RPBE predicts that C15 ZrV2 has a DOS within ~0.2 eV of E_F of 2.264 states/eV per atom. GGA-PBEsol predicts that cubic AuLi3 (Fm-3m, no. 225) has a DOS within ~0.2 eV of E_F of 0.330 states/eV per atom and a mean carrier speed at the Fermi energy of 7.275 10⁵ m/s.